Ag1 Au1 Co2 Cu2 Sn2 (Pmmm, #47) ((1+1) SL) was studied in r2SCAN meta-GGA, where its density ρ equals 11.06 g/cc, its nearest-neighbor distance averaged over all atoms equals 2.653 Å, its unit cell dimension a equals 3.924 Å, its b-axis lattice constant equals 4.209 Å, its c equals 7.156 Å and its mean interatomic distance between silver and its 12 nearest neighbouring atoms equals 2.766 Å.

Within DFT (PBEsol), Heusler NbCo2Al (Fm-3m, #225) is found to have a density ρ of 7.728 g/cc, a nearest-neighbor distance averaged over all atoms of 2.551 Å, a unit cell dimension a of 5.890 Å and a mean interatomic distance between aluminum and its 8 nearest neighbouring atoms of 2.551 Å. When it is measured, a = 5.935 Å (L2_1).

Within r2SCAN meta-GGA, Al1 Ga1 Ge4 Ni4 Si2 (P1, #1) ((1+1) SL) is found to have a density ρ of 6.754 g/cc, a nearest-neighbor distance averaged over all atoms of 2.416 Å, a unit cell dimension a of 5.604 Å, a b-axis lattice constant of 5.610 Å, a c of 5.998 Å and a mean interatomic distance between aluminum and its 10 nearest neighbouring atoms of 2.646 Å.

Within r2SCAN meta-GGA, Au1 Co1 Cu1 In1 (P4_2/mmc, #131) (remark: not the ground state; doubtful) is found to have a density ρ of 12.25 g/cc, a nearest-neighbor distance averaged over all atoms of 2.711 Å, a unit cell dimension a of 4.027 Å, a c of 7.260 Å and a mean interatomic distance between cobalt and its 14 nearest neighbouring atoms of 2.881 Å.